Relaxed structures from a DFT study of B at the Σ3 (112)[1-10] symmetric tilt grain boundary (coherent twin) in bcc W

They can include metastable forms and reference structures, such as a clean host or a free molecule. Learned potentials proposed many of the starting structures, and made any amorphous part.

A bicrystal and its third vector (BW120), relaxed in r2SCAN:
121
Lattice="8.9633 0 0 4.4816 8.2333 0.0002 0 0.0005 26.1452" pbc="T T T"
W 4.48 0.48 0
W 8.965 0.48 0
W 4.481 3.224 0
W 8.964 3.224 0
W 4.481 5.969 0
W 8.964 5.969 0
W 2.241 2.289 1.372
W 6.722 2.286 1.372
W 6.722 5.031 1.37
W 11.204 5.031 1.371
W 6.722 7.777 1.371
W 11.204 7.777 1.372
W 4.481 1.378 2.633
W 8.963 1.379 2.633
W 4.48 4.122 2.634
W 8.963 4.122 2.633
W 4.482 6.866 2.633
W 8.962 6.866 2.633
W 2.24 0.448 3.934
W 6.722 0.448 3.933
W 2.239 3.192 3.931
W 6.721 3.193 3.933
W 6.721 5.935 3.933
W 11.203 5.938 3.934
W 4.481 2.28 5.222
W 8.961 2.28 5.221
W 4.48 5.025 5.221
W 8.962 5.026 5.221
W 4.48 7.77 5.221
W 8.963 7.77 5.221
W 2.24 1.369 6.513
W 6.721 1.372 6.522
W 2.24 4.113 6.518
W 6.721 4.113 6.521
W 6.721 6.856 6.518
W 11.203 6.862 6.518
W 4.483 0.456 7.816
W 8.96 0.456 7.816
W 4.482 3.204 7.817
W 8.962 3.205 7.816
W 4.478 5.946 7.815
W 8.966 5.947 7.815
W 2.24 2.282 9.1
W 6.721 2.29 9.119
W 6.722 5.033 9.109
W 11.203 5.049 9.093
W 6.722 7.763 9.077
W 11.203 7.788 9.113
W 4.48 1.365 10.406
W 8.963 1.365 10.405
W 4.493 4.115 10.405
W 8.95 4.115 10.404
W 4.483 6.851 10.415
W 8.96 6.851 10.416
W 2.239 0.4 11.614
W 2.24 3.338 11.572
W 6.721 0.463 11.69
W 6.722 3.193 11.696
W 6.721 5.912 11.694
W 11.202 5.992 11.683
B 2.239 1.895 13.072
W 4.461 2.214 13.073
W 8.982 2.213 13.071
W 4.466 5.006 13.072
W 8.976 5.006 13.072
W 4.468 7.703 13.072
W 8.974 7.704 13.073
W 6.721 3.194 14.449
W 2.24 0.401 14.532
W 6.721 0.464 14.455
W 6.721 5.913 14.451
W 11.202 5.993 14.462
W 2.241 3.338 14.572
W 4.48 1.366 15.739
W 8.963 1.366 15.739
W 4.494 4.116 15.741
W 8.95 4.116 15.74
W 4.483 6.852 15.729
W 8.96 6.852 15.729
W 2.24 2.282 17.045
W 6.722 2.291 17.026
W 6.722 5.034 17.036
W 11.203 7.788 17.032
W 11.204 5.05 17.052
W 6.722 7.764 17.068
W 4.484 0.457 18.329
W 8.96 0.457 18.329
W 4.482 3.205 18.328
W 8.962 3.205 18.329
W 4.479 5.947 18.329
W 8.966 5.948 18.33
W 2.24 1.369 19.631
W 6.721 1.373 19.623
W 2.239 4.113 19.627
W 6.721 4.114 19.624
W 6.722 6.857 19.627
W 11.203 6.863 19.627
W 4.48 2.28 20.923
W 8.961 2.28 20.923
W 4.48 5.026 20.923
W 8.962 5.026 20.923
W 4.479 7.771 20.924
W 8.962 7.771 20.924
W 2.239 0.449 22.21
W 6.721 0.449 22.212
W 2.239 3.193 22.214
W 6.721 3.194 22.212
W 6.721 5.936 22.212
W 11.202 5.939 22.211
W 4.481 1.379 23.512
W 8.962 1.379 23.512
W 4.48 4.123 23.511
W 8.963 4.123 23.512
W 4.481 6.867 23.512
W 8.962 6.867 23.512
W 2.241 2.29 24.773
W 6.722 2.287 24.773
W 6.722 5.031 24.775
W 11.204 5.032 24.773
W 6.722 7.777 24.774
W 11.204 7.778 24.773

A bicrystal and its third vector (BW60), relaxed in r2SCAN:
61
Lattice="4.4816 2.7444 0 -4.4816 5.4888 -0.0001 0 -0.0003 26.1999" pbc="T T T"
W -0.003 0.481 0
W 0.001 3.226 0
W 0 5.97 0
W 2.241 2.287 1.371
W -2.24 5.032 1.37
W 2.24 5.031 1.369
W 0 1.379 2.631
W -0.001 4.122 2.63
W 0.002 6.868 2.631
W -2.24 3.194 3.93
W 2.241 3.196 3.928
W -2.242 5.94 3.93
W 0 2.284 5.219
W 0.001 5.028 5.217
W -0.001 7.771 5.217
W -2.242 4.118 6.512
W 2.242 4.117 6.516
W -2.239 6.861 6.509
W 0.001 0.462 7.811
W 0.002 3.205 7.81
W 0 5.944 7.81
W 2.247 2.286 9.099
W -2.242 5.028 9.081
W 2.24 5.048 9.096
W 0.015 1.378 10.401
W -0.011 4.119 10.411
W -0.001 6.857 10.41
W 2.247 3.338 11.587
W -2.244 5.9 11.635
W -2.24 3.225 11.707
B 2.231 1.903 13.1
W 0.028 2.197 13.1
W 0.023 4.955 13.1
W -0.048 7.649 13.1
W -2.24 3.225 14.494
W 2.247 3.337 14.614
W -2.244 5.899 14.566
W 0.015 1.378 15.8
W -0.011 4.119 15.79
W -0.001 6.856 15.79
W 2.247 2.285 17.102
W -2.242 5.027 17.12
W 2.24 5.048 17.105
W 0.001 0.461 18.39
W 0.002 3.204 18.391
W 0 5.944 18.391
W -2.242 4.117 19.688
W 2.242 4.116 19.685
W -2.239 6.86 19.691
W 0 2.283 20.981
W 0.001 5.028 20.984
W -0.001 7.771 20.984
W -2.24 3.193 22.271
W 2.241 3.195 22.272
W -2.242 5.939 22.271
W 0 1.378 23.57
W -0.001 4.122 23.57
W 0.002 6.867 23.57
W 2.24 2.286 24.83
W -2.24 5.031 24.831
W 2.24 5.03 24.832

A bicrystal and its third vector (BW20), relaxed in r2SCAN:
21
Lattice="4.4816 0 0 0 2.7444 0.0001 -0.0002 0.0007 26.4612" pbc="T T T"
W 4.48 0.478 0
W 2.24 2.288 1.368
W 4.48 1.378 2.633
W 2.24 0.454 3.932
W 4.48 2.285 5.223
W 2.239 1.376 6.515
W 4.48 0.459 7.815
W 2.239 2.291 9.091
W 4.48 1.396 10.421
W 2.239 0.539 11.641
B 2.239 1.902 13.23
W 4.48 2.028 13.23
W 2.239 0.539 14.819
W 4.48 1.396 16.04
W 2.239 2.291 17.37
W 4.48 0.459 18.646
W 2.239 1.377 19.945
W 4.48 2.286 21.237
W 2.239 0.455 22.529
W 4.48 1.379 23.828
W 2.239 2.289 25.093
